Computed values

r2SCAN+rVV10 on rescaled rev-vdW-DF2 geometries run on H penetration into Mo(110), most weakly bound atom of a 10.7 atoms/nm² H adlayer (6 per cell), the rest remaining adsorbed, from its most stable subsurface site within 2.15 Å of the surface to its most stable site at a depth of 2.15–4.3 Å (remark: not checked against measurements; not the effective barrier, as the route passes a lower minimum that would trap the atom) finished: transition-state energy relative to the initial state, excluding zero-point energy = 0.53 eV
BEEF-vdW on rescaled rev-vdW-DF2 geometries run on inward diffusion of P at the Si/Ti-terminated TiSi(210) surface, axes b < c < a, 1.0 P atoms/nm², from its most stable site up to 2.15 Å deep to that 2.15 to 4.3 Å deep (remark: not checked against measurements; metastable, as a structure with a displaced host atom lies over 1 eV lower; the saddle leads to a state with a displaced host atom; not the effective barrier, as the route passes a lower minimum that would trap the atom) finished: transition-state energy relative to the initial state, excluding zero-point energy = 1.23 eV
r2SCAN+rVV10 on rescaled rev-vdW-DF2 geometries run on inward diffusion of C at the Si-terminated (021) face of the C49 phase of TiSi2, axes a < c < b, 1.2 C atoms/nm², from its most stable site up to 2.37 Å deep to that 2.37 to 4.73 Å deep (remark: not checked against measurements; the real surface would probably be partly covered by its own adatoms; a lower route may have been missed; not the effective barrier, as the route passes a lower minimum that would trap the atom) finished: transition-state energy relative to the initial state, excluding zero-point energy = 2.80 eV
RPBE on rescaled rev-vdW-DF2 geometries run on outward migration of Si at the γ-TiAl(110) surface with Al termination, indices of the four-atom cell, 1.5 Si atoms/nm², from its most stable site 2.15 to 5 Å deep to that up to 2.15 Å deep (remark: not checked against measurements; a whole plane shifted sideways, so it may depend on the slab's size; metastable, as a structure with a displaced host atom lies over 1 eV lower; the saddle leads to a state with a displaced host atom; not the effective barrier, as the route passes a lower minimum that would trap the atom) finished: transition-state energy relative to the initial state, excluding zero-point energy = 0.11 eV
BEEF-vdW on rescaled rev-vdW-DF2 geometries run on inward oxygen diffusion at CoSi2(111) (Si-terminated), most weakly bound atom of a 10.1 atoms/nm² O adlayer (5 per cell), the rest remaining adsorbed, from its most stable subsurface site within 2.58 Å of the surface to its most stable site at a depth of 2.58–5.16 Å (remark: not checked against measurements; the thin clean slab is slightly more stable with its upper planes slid; the layer reconstructs the surface, and other reconstructions may be lower; metastable, as a structure with a displaced host atom lies over 1 eV lower; the saddle leads to a state with a displaced host atom; not the effective barrier, as the route passes a lower minimum that would trap the atom) finished: transition-state energy relative to the initial state, excluding zero-point energy = 0.87 eV
BEEF-vdW on rescaled rev-vdW-DF2 geometries run on inward oxygen diffusion at NbSi2(10-12) (Si-terminated), 1.0 O atoms/nm², from the lowest-energy site within 2.15 Å below the surface to the lowest-energy site at a depth of 2.15–4.3 Å (remark: not checked against measurements; a lower route may have been missed; not the effective barrier, as the route passes a lower minimum that would trap the atom) finished: transition-state energy relative to the initial state, excluding zero-point energy = 1.49 eV
BEEF-vdW on rescaled rev-vdW-DF2 geometries run on near-surface diffusion of H deeper into Co/Si-terminated CoSi(100), 1.3 H atoms/nm², from the lowest-energy site within 2.15 Å below the surface to the lowest-energy site at a depth of 2.15–4.3 Å (remark: not checked against measurements; not the effective barrier, as the route passes a lower minimum that would trap the atom) finished: transition-state energy relative to the initial state, excluding zero-point energy = 0.49 eV
rev-vdW-DF2 run on F out-diffusion at the Ru/Si-terminated CsCl-type RuSi(110) surface, most weakly bound atom of a 9.6 atoms/nm² F adlayer (7 per cell), the rest remaining adsorbed, from its most stable site at a depth of 2.15–4.3 Å to its most stable subsurface site within 2.15 Å of the surface (remark: not checked against measurements; the saddle leads to a state with a displaced host atom; not the effective barrier, as the route passes a lower minimum that would trap the atom) finished: transition-state energy relative to the initial state, excluding zero-point energy = 0.31 eV
r2SCAN+rVV10 on rescaled rev-vdW-DF2 geometries run on outward diffusion of N at the Al-terminated RuAl(100) surface, the most weakly bound atom of an adsorbed layer of 9.8 N atoms/nm² (7 per cell), with the others left on the surface, from its most stable site 2.15 to 4.3 Å deep to that up to 2.15 Å deep (remark: not checked against measurements; the saddle leads to a state with another adatom moved; not the effective barrier, as the route passes a lower minimum that would trap the atom) finished: transition-state energy relative to the initial state, excluding zero-point energy = 2.03 eV